Relaxed structures from a DFT study of a Ga vacancy near the interface of HfO2 on GaN(0001)

They can include metastable forms and reference structures, such as a clean host or a free molecule. Learned potentials proposed many of the starting structures, and made any amorphous part.

A periodic cell (Ga74H4Hf36N75O73, charge +3), relaxed in r2SCAN:
262
Lattice="11.4785 0 0 -0.4415 11.47 0 0.3635 -0.1144 23.3649" pbc="T T T"
N 8.904 2.588 0.029
N 6.721 0.417 0.082
N 0.566 1.611 0.12
N 5.771 3.409 0.051
N 2.55 4.003 0.111
N 10.939 4.728 0.115
N 10.264 7.866 0.089
N 0.989 10.262 0.123
N 4.863 6.407 0.171
N 1.843 7.041 0.225
N 7.013 8.637 0.224
N 4.157 9.345 0.244
N 3.646 0.999 0.31
N 8.001 5.646 0.273
N 9.327 10.927 0.32
Ga 4.357 4.576 0.714
Ga 0.544 8.447 0.715
Ga 8.836 9.072 0.715
Ga 2.784 10.613 0.743
Ga 8.481 0.843 0.79
Ga 5.383 1.641 0.824
Ga 10.686 2.915 0.758
Ga 7.544 3.794 0.761
Ga 1.22 5.26 0.801
Ga 9.822 6.112 0.826
Ga 5.851 10.09 0.841
Ga 2.227 2.221 0.876
Ga 6.639 6.859 0.958
Ga 3.549 7.623 0.96
Ga -0.343 11.408 0.961
N 7.554 3.812 2.745
N 4.418 4.556 2.719
N 0.486 8.399 2.723
N 8.873 9.128 2.733
N 8.451 0.756 2.753
N 5.357 1.535 2.771
N 2.243 2.257 2.813
N 10.647 2.997 2.754
N 1.319 5.298 2.762
N 9.761 6.103 2.792
N 5.824 9.973 2.802
N 2.707 10.681 2.751
N 6.658 6.852 2.865
N 3.556 7.617 2.915
N -0.393 11.419 2.868
Ga 6.693 0.281 3.416
Ga 3.587 0.993 3.392
Ga 0.473 1.753 3.443
Ga 8.88 2.531 3.398
Ga 5.78 3.32 3.378
Ga 2.663 4.051 3.404
Ga 11.05 4.782 3.418
Ga 8.01 5.573 3.433
Ga 4.901 6.29 3.39
Ga 1.719 7.075 3.368
Ga 10.206 7.893 3.402
Ga 7.127 8.663 3.417
Ga 4.051 9.464 3.357
Ga 0.956 10.146 3.419
Ga 9.293 10.908 3.402
N 5.771 3.299 5.344
N 6.665 0.226 5.369
N 3.573 0.984 5.355
N 0.46 1.752 5.391
N 8.853 2.513 5.368
N 2.667 4.053 5.362
N 11.054 4.805 5.382
N 7.978 5.581 5.398
N 4.892 6.322 5.391
N 1.757 7.069 5.379
N 10.216 7.881 5.4
N 7.111 8.633 5.394
N 4.02 9.414 5.367
N 0.923 10.141 5.394
N 9.291 10.908 5.365
Ga 3.536 7.609 5.558
Ga 8.432 0.723 6.002
Ga 5.342 1.505 5.963
Ga 2.232 2.26 5.979
Ga 10.611 3.028 6.023
Ga 7.533 3.786 6.001
Ga 4.425 4.531 5.979
Ga 9.754 6.094 6.009
Ga 6.656 6.857 6.01
Ga 0.5 8.364 6.044
Ga 8.881 9.139 6.042
Ga 5.791 9.913 5.988
Ga 2.68 10.681 5.977
Ga 11.051 11.432 5.979
Ga 1.334 5.285 6.111
N 11.46 -0.021 7.937
N 5.348 1.472 7.916
N 2.228 2.22 7.931
N 4.414 4.516 7.931
N 2.666 10.663 7.932
N 8.416 0.679 7.962
N 10.564 3.004 7.992
N 7.507 3.777 7.969
N 1.296 5.193 8.013
N 9.724 6.101 7.982
N 6.603 6.855 7.991
N 8.882 9.119 8.017
N 5.749 9.874 7.95
N 0.53 8.384 8.079
Ga 3.577 1.012 8.527
Ga 6.668 0.217 8.603
Ga 0.452 1.759 8.577
Ga 8.815 2.466 8.587
Ga 5.746 3.226 8.595
Ga 2.638 4.02 8.568
Ga 11.034 4.809 8.585
Ga 7.989 5.549 8.604
Ga 0.884 10.306 8.614
Ga 5.054 6.065 8.741
Ga 10.147 7.825 8.734
N 1.738 7.887 8.685
Ga 7.097 8.649 8.656
Ga 4.047 9.672 8.733
Ga 9.301 10.911 8.676
N 1.742 7.752 9.914
N 3.615 0.93 10.432
N 6.638 0.181 10.539
N 0.469 1.761 10.545
N 5.688 3.272 10.534
N 7.885 5.566 10.547
N 0.86 10.276 10.526
N 8.777 2.446 10.552
N 2.707 3.947 10.551
N 10.915 4.819 10.635
N 4.767 6.296 10.586
N 7.056 8.679 10.586
N 3.982 9.367 10.589
N 9.312 10.919 10.647
N 10.098 7.834 10.695
Ga 1.252 5.021 10.975
Ga 2.303 2.142 11.09
Ga 10.545 2.971 11.07
Ga 7.452 3.751 11.082
Ga 6.589 6.902 11.118
Ga 0.332 8.535 11.138
Ga 2.648 10.692 11.144
Ga 8.366 0.651 11.229
Ga 5.333 1.47 11.173
Ga 3.422 7.558 11.192
Ga 11.495 0.015 11.323
Ga 5.733 9.934 11.321
Ga 4.398 4.478 11.394
Ga 9.567 6.082 11.403
Ga 8.792 9.159 11.398
O 1.89 6.336 11.976
O 2.5 2.032 12.914
O 10.541 2.785 12.918
O 7.475 3.646 12.936
O 6.423 6.945 12.926
H 8.797 9.214 12.946
O 2.625 10.885 12.932
O 5.375 1.333 12.968
O 0.677 8.684 12.96
O 8.299 0.619 13.147
O 3.504 7.904 13.077
O 0.365 0.081 13.162
O 4.652 4.444 13.222
O 8.987 6.104 13.191
O 5.714 9.979 13.162
Hf 1.641 7.094 13.851
Hf 0.744 2.035 13.963
Hf 8.806 2.466 13.958
Hf 3.924 0.886 14.146
Hf 6.849 5.292 14.082
Hf 5.201 8.129 14.194
Hf 1.232 10.22 14.337
O 0.058 6.01 14.525
O 1.528 3.738 14.62
Hf 6.969 11.038 14.726
O 5.199 6.252 14.873
O 6.929 8.961 14.969
O 8.855 4.168 15.07
Hf 9.613 6.199 15.101
Hf 4.052 4.525 15.203
O 1.846 1.036 15.304
O 2.618 6.034 15.31
O 3.004 10.621 15.3
O 10.438 1.86 15.358
O 1.486 8.358 15.438
O 5.653 0.343 15.553
O 7.818 1.706 15.625
O 4.134 2.411 15.625
O 6.067 4.104 15.71
O 7.654 6.413 15.748
O -0.102 10.22 15.819
O 8.615 10.656 15.938
Hf 0.858 4.828 16.149
O 4.289 8.455 16.101
O 9.81 7.911 16.301
Hf 10.718 0.186 16.668
Hf 7.84 8.683 16.702
Hf 6.083 2.155 16.759
O 10.22 5.154 16.797
Hf 9.421 3.14 16.928
Hf 4.255 10.395 16.868
O 2.642 4.14 16.975
Hf 2.966 7.194 17.006
Hf 2.529 1.994 17.109
O 6.322 10.113 17.115
O 4.556 5.643 17.153
Hf 0.096 8.645 17.186
O 0.17 3.321 17.275
O 0.863 6.541 17.335
Hf 6.663 5.471 17.433
O 7.557 3.516 17.599
O 3.588 0.423 17.847
O 0.928 0.983 17.767
O 2.105 8.92 17.898
O 9.831 1.468 18.047
O 6.72 7.484 17.999
O 4.437 2.728 18.228
O 10.619 10.201 18.172
O 6.205 0.857 18.342
O 8.541 5.989 18.625
Hf 10.5 5.792 18.748
O 8.242 9.443 18.683
Hf 3.74 4.611 18.795
O 4.509 9.823 18.87
O 3.097 6.647 18.995
Hf 11.565 2.274 19.137
O 10.87 7.735 19.104
O 5.803 4.877 19.232
Hf 6.471 10.505 19.154
O 2.028 3.167 19.282
O 10.187 3.848 19.378
Hf 4.431 1.018 19.702
Hf 7.847 7.551 19.799
Hf 2.93 8.904 19.752
Hf 9.723 10.436 19.939
O 11.456 0.569 20.313
O 8.451 0.126 20.404
O 6.493 8.937 20.532
O 2.515 10.69 20.487
O 5.632 2.433 20.723
O 5.844 -0.001 20.775
O 10.022 5.959 20.931
O 9.141 8.65 20.932
O 3.871 4.656 20.952
O 1.288 5.259 20.994
O 1.51 7.945 20.959
O 2.896 1.571 21.133
Hf 6.137 4.351 21.139
O 4.097 7.852 21.07
O 11.593 2.883 21.209
O 7.986 3.456 21.174
O 6.868 6.413 21.222
O 11.229 9.847 21.237
Hf 10.969 7.805 21.286
Hf 2.062 3.408 21.45
Hf 7.215 1.304 21.494
Hf 9.987 4.005 21.534
Hf 1.476 -0.056 21.595
Hf 2.722 6.439 21.565
Hf 5.784 8.024 22.124
H 8.246 5.764 22.647
H 3.982 0.988 22.659
H 9.78 10.832 22.672

A periodic cell (Ga74H4Hf36N75O73, charge +4, net moment 1 μB), relaxed in r2SCAN:
262
Lattice="11.4785 0 0 -0.4415 11.47 0 0.3635 -0.1144 23.3649" pbc="T T T"
N 6.722 0.417 0.08
N 8.94 2.601 0.07
N 5.78 3.374 0.076
N 2.566 3.97 0.098
N 10.971 4.722 0.129
N 10.256 7.872 0.095
N 0.994 10.259 0.12
N 0.563 1.59 0.165
N 4.894 6.379 0.15
N 1.845 7.031 0.16
N 7.002 8.634 0.2
N 3.669 0.987 0.344
N 8.013 5.632 0.253
N 4.169 9.343 0.259
N 9.325 10.929 0.315
Ga 0.559 8.438 0.643
Ga 4.364 4.556 0.684
Ga 1.253 5.246 0.746
Ga 8.816 9.081 0.669
Ga 2.801 10.608 0.712
Ga 8.484 0.85 0.766
Ga 5.394 1.625 0.849
Ga 10.723 2.91 0.781
Ga 7.547 3.785 0.761
Ga 9.836 6.103 0.788
Ga 5.86 10.087 0.812
Ga 2.24 2.202 0.866
Ga 6.646 6.858 0.916
Ga 3.567 7.604 0.875
Ga -0.35 11.395 0.961
N 8.474 0.762 2.747
N 7.577 3.811 2.75
N 4.442 4.543 2.702
N 1.347 5.277 2.722
N 0.501 8.401 2.726
N 8.873 9.144 2.706
N 2.733 10.691 2.735
N 5.383 1.531 2.795
N 2.263 2.25 2.817
N 10.673 2.999 2.772
N 9.776 6.09 2.764
N 6.691 6.852 2.836
N 5.852 9.982 2.786
N 3.593 7.613 2.886
N -0.384 11.424 2.873
Ga 1.766 7.048 3.243
Ga 4.943 6.272 3.337
Ga 10.179 7.884 3.291
Ga 4.083 9.474 3.296
Ga 0.99 10.183 3.332
Ga 6.725 0.281 3.408
Ga 3.614 0.999 3.382
Ga 0.5 1.758 3.44
Ga 8.906 2.532 3.388
Ga 5.805 3.319 3.37
Ga 2.695 4.042 3.373
Ga 11.077 4.785 3.381
Ga 8.029 5.572 3.412
Ga 7.135 8.662 3.386
Ga 9.303 10.914 3.387
N 5.805 3.303 5.341
N 2.706 4.06 5.343
N 1.798 7.067 5.295
N 4.054 9.43 5.332
N 6.707 0.231 5.367
N 3.603 0.989 5.353
N 0.496 1.76 5.398
N 8.902 2.52 5.368
N 11.09 4.817 5.359
N 8.014 5.588 5.386
N 4.933 6.321 5.351
Ga 3.593 7.62 5.409
N 10.192 7.873 5.352
N 7.133 8.637 5.372
N 0.96 10.176 5.37
N 9.325 10.913 5.364
Ga 0.494 8.379 5.542
Ga 5.38 1.507 5.944
Ga 11.517 -0.021 5.966
Ga 8.467 0.738 5.999
Ga 2.272 2.272 5.966
Ga 10.655 3.046 6.02
Ga 7.574 3.789 5.975
Ga 4.465 4.543 5.967
Ga 1.369 5.293 6.019
Ga 9.783 6.08 5.991
Ga 6.687 6.862 5.99
Ga 8.885 9.155 6.009
Ga 5.823 9.92 5.967
Ga 2.731 10.687 5.95
N 11.515 -0.021 7.938
N 5.397 1.472 7.897
N 2.275 2.267 7.923
N 7.579 3.775 7.937
N 4.482 4.538 7.922
N 1.388 5.29 7.948
N 5.79 9.897 7.938
N 2.718 10.669 7.919
N 8.482 0.706 7.962
N 10.66 3.073 8.002
N 9.784 6.097 7.977
N 6.658 6.866 7.974
N 8.884 9.151 7.991
N 2.115 7.351 8.241
N 3.245 7.472 8.228
Ga 3.639 1.07 8.54
Ga 5.815 3.236 8.545
Ga 6.723 0.234 8.6
Ga 0.514 1.812 8.598
Ga 8.9 2.495 8.591
Ga 2.708 4.064 8.575
Ga 7.997 5.53 8.593
Ga 11.149 4.872 8.676
Ga 5.057 6.146 8.707
Ga 7.074 8.656 8.672
Ga 4.099 9.65 8.716
Ga 1.014 10.523 8.693
Ga 9.34 10.93 8.687
Ga 9.841 7.768 8.819
N 3.636 0.965 10.447
N 6.697 0.183 10.535
N 8.885 2.461 10.546
N 5.798 3.242 10.463
N 2.767 4.006 10.507
N 7.984 5.566 10.531
N 0.929 10.172 10.513
N 0.553 1.737 10.556
N 4.884 6.328 10.591
N 7.116 8.664 10.608
N 4.034 9.392 10.578
N 9.365 10.915 10.637
N 11.111 4.836 10.684
N 10.165 7.853 10.658
N 1.782 7.084 10.962
Ga 2.36 2.224 11.149
Ga 10.657 3 11.097
Ga 7.54 3.751 11.07
Ga 8.427 0.671 11.223
Ga 5.389 1.477 11.177
Ga 4.51 4.479 11.216
Ga 6.701 6.875 11.201
Ga 0.429 8.452 11.192
Ga 2.719 10.703 11.158
Ga 11.542 -0.009 11.324
Ga 1.468 5.18 11.256
Ga 3.618 7.636 11.282
Ga 5.796 9.944 11.341
Ga 9.7 6.044 11.377
Ga 8.851 9.173 11.423
O 10.59 2.789 12.934
O 7.522 3.643 12.91
O 2.484 10.988 12.896
O 5.332 1.265 12.957
O 2.489 2.301 13.006
O 4.841 4.227 13.008
O 2.141 5.241 13.016
O 6.412 6.876 13
O 0.587 8.632 13.03
H 8.859 9.215 12.961
O 8.289 0.612 13.123
O 9.186 6.219 13.103
O 3.412 7.884 13.117
O 0.311 0.081 13.151
O 5.623 9.917 13.157
Hf 1.542 7.034 13.919
Hf 0.708 1.957 14.022
Hf 8.82 2.46 13.957
Hf 6.552 5.09 14.13
Hf 3.903 0.827 14.193
Hf 5.164 8.036 14.252
Hf 1.215 10.193 14.401
Hf 3.483 4.389 14.504
O 11.441 5.967 14.655
O 4.775 6.059 14.667
Hf 6.894 11.091 14.718
O 6.849 9.001 14.975
O 8.818 4.141 15.064
Hf 9.445 6.206 15.059
O 1.854 0.801 15.181
O 1.523 3.434 15.18
O 3.074 10.461 15.196
O 10.447 1.893 15.39
O 2.44 5.964 15.45
O 3.977 2.509 15.491
O 1.446 8.292 15.49
O 5.557 0.405 15.556
O 7.753 1.698 15.56
O 7.442 6.364 15.615
O 5.957 4.101 15.767
O 11.307 10.162 15.832
O 8.564 10.723 15.89
O 4.294 8.396 16.141
Hf 0.716 4.942 16.322
O 9.705 7.935 16.256
Hf 10.709 0.192 16.701
Hf 5.99 2.226 16.734
Hf 7.838 8.818 16.678
O 10.007 5.242 16.831
Hf 9.344 3.152 16.938
Hf 4.201 10.408 16.873
Hf 2.515 2.203 17.081
Hf 2.977 7.152 17.05
O 6.262 10.196 17.101
Hf 0.002 8.604 17.224
O 2.476 4.348 17.312
O 4.64 5.881 17.334
Hf 6.66 5.491 17.44
O 0.726 6.587 17.517
O 0.838 1.199 17.579
O 7.502 3.475 17.584
O 11.412 3.607 17.605
O 3.541 0.509 17.738
O 6.861 7.527 17.942
O 2.052 8.914 17.893
O 9.783 1.457 18.053
O 4.42 2.816 18.134
O 10.64 10.227 18.214
O 6.117 0.912 18.357
O 8.217 9.566 18.669
Hf 3.825 4.717 18.806
Hf 10.419 5.646 18.842
O 8.44 5.837 18.766
O 4.452 9.831 18.849
O 3.057 6.719 19.115
O 10.477 7.68 19.119
Hf 11.507 2.279 19.196
Hf 6.405 10.57 19.151
O 2.097 2.803 19.319
O 5.861 4.851 19.256
O 10.043 3.746 19.598
Hf 4.332 1.111 19.652
Hf 7.926 7.59 19.727
Hf 2.869 8.96 19.738
Hf 9.652 10.488 19.965
O 11.412 0.578 20.319
O 8.371 0.174 20.421
O 6.461 8.936 20.447
O 2.386 10.761 20.367
O 5.543 2.493 20.708
O 5.729 0.041 20.752
O 1.3 5.17 20.77
O 1.368 7.944 20.871
O 3.876 4.706 20.955
O 10.026 5.924 21.044
O 9.05 8.75 21.011
Hf 6.148 4.391 21.155
O 6.885 6.459 21.183
O 4.007 7.955 21.15
O 2.939 1.521 21.319
O 11.64 2.872 21.279
O 7.928 3.419 21.257
Hf 10.855 7.839 21.277
O 11.174 9.877 21.258
Hf 2.11 3.372 21.408
Hf 2.637 6.452 21.394
Hf 7.104 1.332 21.486
Hf 1.438 -0.029 21.601
Hf 9.964 3.949 21.634
Hf 5.796 8.024 22.036
H 8.267 5.753 22.626
H 3.987 0.994 22.691
H 9.799 10.83 22.669

A periodic cell (Ga74H4Hf36N75O73, charge +2, net moment 1 μB), relaxed in r2SCAN:
262
Lattice="11.4785 0 0 -0.4415 11.47 0 0.3635 -0.1144 23.3649" pbc="T T T"
N 6.72 0.409 0.086
N 8.94 2.59 0.073
N 5.782 3.356 0.084
N 2.57 3.963 0.093
N 10.972 4.719 0.139
N 4.904 6.361 0.104
N 1.84 7.022 0.127
N 10.255 7.868 0.096
N 0.998 10.248 0.125
N 0.559 1.576 0.174
N 7 8.626 0.206
N 4.173 9.34 0.216
N 3.666 0.971 0.349
N 8.01 5.627 0.262
N 9.324 10.918 0.324
Ga 4.37 4.55 0.69
Ga 1.26 5.246 0.749
Ga 0.561 8.425 0.658
Ga 8.813 9.069 0.682
Ga 2.806 10.589 0.727
Ga 8.48 0.838 0.773
Ga 10.725 2.902 0.785
Ga 7.547 3.777 0.766
Ga 9.834 6.1 0.797
Ga 3.571 7.593 0.843
Ga 5.847 10.073 0.822
Ga 5.392 1.611 0.86
Ga 2.239 2.195 0.863
Ga 6.631 6.849 0.923
Ga -0.347 11.379 0.967
N 4.441 4.553 2.705
N 1.351 5.283 2.725
N 0.508 8.381 2.724
N 8.87 9.13 2.715
N 2.738 10.665 2.747
N 8.466 0.75 2.753
N 5.377 1.525 2.802
N 2.263 2.24 2.815
N 10.671 2.991 2.775
N 7.574 3.802 2.753
N 9.769 6.083 2.769
N 6.669 6.841 2.842
N 3.59 7.604 2.797
N 5.83 9.963 2.795
N -0.385 11.409 2.88
Ga 1.81 7.054 3.283
Ga 10.19 7.875 3.306
Ga 4.063 9.412 3.349
Ga 0.989 10.161 3.345
Ga 6.712 0.262 3.414
Ga 3.608 0.978 3.387
Ga 0.499 1.747 3.443
Ga 8.901 2.523 3.395
Ga 5.795 3.32 3.374
Ga 2.694 4.037 3.376
Ga 11.08 4.784 3.384
Ga 8.015 5.569 3.416
Ga 4.898 6.302 3.383
Ga 7.124 8.649 3.392
Ga 9.299 10.902 3.395
N 5.796 3.295 5.342
N 2.7 4.049 5.341
N 1.816 7.064 5.292
N 4.038 9.392 5.347
N 6.697 0.219 5.371
N 3.593 0.976 5.356
N 0.491 1.747 5.399
N 8.896 2.51 5.371
N 11.085 4.81 5.36
N 8.005 5.58 5.386
N 4.908 6.327 5.361
N 10.195 7.865 5.359
N 7.126 8.627 5.374
N 0.952 10.158 5.376
N 9.318 10.904 5.368
Ga 0.505 8.354 5.595
Ga 3.574 7.604 5.815
Ga 8.456 0.726 6.006
Ga 5.369 1.499 5.951
Ga 2.268 2.264 5.974
Ga 10.652 3.038 6.024
Ga 7.565 3.781 5.98
Ga 4.46 4.543 5.979
Ga 1.369 5.299 6.018
Ga 9.775 6.072 6
Ga 6.668 6.849 5.999
Ga 8.877 9.142 6.013
Ga 5.804 9.906 5.975
Ga 2.728 10.669 5.963
Ga 11.072 11.434 5.974
N 11.508 -0.037 7.941
N 5.381 1.47 7.899
N 2.269 2.26 7.927
N 7.566 3.765 7.936
N 4.472 4.545 7.929
N 1.397 5.323 7.941
N 3.374 7.485 7.92
N 5.756 9.878 7.942
N 2.706 10.649 7.926
N 8.462 0.695 7.966
N 10.659 3.068 8.001
N 9.764 6.088 7.979
N 6.626 6.856 7.976
N 8.872 9.142 7.989
N 2.205 7.348 8.311
Ga 3.628 1.04 8.544
Ga 5.79 3.247 8.547
Ga 6.689 0.21 8.598
Ga 0.509 1.797 8.6
Ga 8.89 2.49 8.588
Ga 2.7 4.071 8.578
Ga 7.955 5.531 8.591
Ga 11.153 4.882 8.677
Ga 4.923 6.243 8.679
Ga 7.053 8.642 8.662
Ga 4.041 9.503 8.684
Ga 1.002 10.478 8.698
Ga 9.328 10.919 8.687
Ga 9.835 7.76 8.823
N 6.676 0.167 10.531
N 3.621 0.953 10.45
N 8.873 2.452 10.542
N 5.78 3.232 10.464
N 2.746 4.001 10.508
N 7.953 5.559 10.526
N 0.904 10.152 10.522
N 0.54 1.724 10.555
N 4.829 6.333 10.598
N 7.089 8.653 10.596
N 3.993 9.353 10.574
N 9.349 10.905 10.634
N 11.092 4.822 10.671
N 10.135 7.85 10.661
Ga 2.349 2.223 11.141
Ga 10.651 2.995 11.086
Ga 7.523 3.744 11.059
Ga 2.699 10.681 11.145
Ga 8.409 0.659 11.206
Ga 5.373 1.466 11.174
Ga 4.493 4.487 11.205
Ga 6.644 6.864 11.175
Ga 0.422 8.413 11.228
Ga 11.532 -0.029 11.325
Ga 1.459 5.211 11.261
N 1.697 7.059 11.31
Ga 3.505 7.608 11.312
Ga 5.754 9.918 11.32
Ga 9.681 6.037 11.354
Ga 8.823 9.156 11.415
O 10.606 2.801 12.93
O 7.533 3.638 12.902
O 2.491 10.976 12.892
O 5.348 1.253 12.959
O 2.502 2.274 13.003
O 4.869 4.232 12.999
O 6.432 6.881 12.991
H 8.818 9.217 12.954
O 8.306 0.623 13.107
O 2.162 5.114 13.06
O 9.17 6.202 13.085
O 0.5 8.711 13.087
O 5.665 9.928 13.149
O 0.305 0.103 13.151
O 3.47 7.941 13.191
Hf 1.576 7.041 13.759
Hf 8.837 2.471 13.941
Hf 0.727 1.956 14.011
Hf 6.565 5.094 14.112
Hf 3.903 0.821 14.185
Hf 5.203 8.031 14.254
Hf 1.222 10.173 14.393
Hf 3.48 4.406 14.478
O 11.455 5.984 14.616
O 4.796 6.056 14.669
Hf 6.897 11.107 14.678
O 8.847 4.151 15.048
Hf 9.465 6.229 15.028
O 6.879 9.034 14.981
O 1.866 0.808 15.181
O 1.53 3.404 15.233
O 3.094 10.472 15.201
O 10.456 1.909 15.393
O 2.435 5.987 15.401
O 7.756 1.715 15.536
O 4.004 2.511 15.482
O 1.457 8.287 15.45
O 5.576 0.407 15.553
O 7.456 6.371 15.596
O 6.002 4.11 15.77
O 11.317 10.186 15.832
O 8.574 10.762 15.89
O 4.332 8.413 16.15
O 9.718 7.962 16.234
Hf 0.727 4.983 16.28
Hf 10.726 0.216 16.696
Hf 6.005 2.239 16.709
Hf 7.867 8.866 16.676
O 10.01 5.272 16.809
Hf 9.366 3.18 16.919
Hf 4.214 10.422 16.869
Hf 2.984 7.173 16.988
Hf 2.531 2.24 17.052
O 6.272 10.205 17.125
Hf 0.022 8.617 17.18
O 2.49 4.389 17.299
O 4.67 5.906 17.318
Hf 6.69 5.501 17.42
O 0.725 6.608 17.506
O 0.848 1.248 17.566
O 7.531 3.481 17.58
O 11.416 3.684 17.639
O 3.553 0.534 17.731
O 6.911 7.54 17.927
O 2.073 8.937 17.856
O 9.807 1.485 18.052
O 4.437 2.846 18.119
O 10.66 10.238 18.211
O 6.129 0.937 18.356
O 8.234 9.599 18.674
Hf 3.842 4.758 18.78
Hf 10.444 5.636 18.829
O 8.46 5.827 18.767
O 4.458 9.865 18.859
O 3.06 6.745 19.075
O 10.45 7.673 19.123
Hf 11.525 2.303 19.191
O 5.88 4.876 19.25
Hf 6.415 10.592 19.159
O 2.124 2.817 19.311
Hf 4.349 1.145 19.627
O 10.052 3.75 19.622
Hf 7.965 7.597 19.708
Hf 2.878 8.962 19.707
Hf 9.667 10.512 19.961
O 11.435 0.595 20.311
O 8.383 0.202 20.435
O 6.479 8.944 20.436
O 2.378 10.749 20.367
O 5.553 2.524 20.701
O 1.307 5.177 20.741
O 5.737 0.073 20.752
O 1.365 7.956 20.843
O 3.882 4.732 20.939
O 9.059 8.772 21.013
Hf 6.152 4.427 21.148
O 10.042 5.929 21.058
O 4.019 7.949 21.12
O 6.918 6.475 21.167
O 2.949 1.523 21.315
O 11.669 2.886 21.285
O 7.932 3.448 21.273
Hf 10.855 7.85 21.274
O 11.176 9.893 21.263
Hf 2.138 3.383 21.386
Hf 2.63 6.468 21.377
Hf 7.105 1.36 21.5
Hf 1.45 -0.025 21.602
Hf 9.978 3.959 21.644
Hf 5.807 8.029 22.019
H 8.265 5.749 22.635
H 3.993 0.971 22.695
H 9.798 10.812 22.677
